Simulation summary

r2SCAN+rVV10 run on unpassivated, adsorbate-free Si(001) surface, 2×1, reaction BH3(g) → BH2* + H* (dissociative adsorption; BH2 goes to the As atom and H to the Si atom) at the two atoms of one dimer (bare Si and bare As), 2.36 nm² slab cell (remark: the saddle may be that of another motion) finished: TS distance between the B and As atoms that become bonded = 1.95 Å, TS distance between the H and Si atoms that become bonded = 1.50 Å, TS bond length of the B–H bond that is cleaved = 2.58 Å, lower limit of the transition-state imaginary frequency = 195 1/cm